Computed values

Calculations on Cd4Pd2Y3 [No. 12] with r²SCAN yield an average distance between Pd and its 9 nearest neighbours of 2.944 Å.
With r²SCAN, we obtain for the (11-20) facet of GaVO2 [No. 166] (8.3 Å thick film) a mean nearest-neighbor separation of 1.954 Å, a film thickness t from the outermost nuclear positions of 7.056 Å and a shortest interatomic contact of 1.858 Å.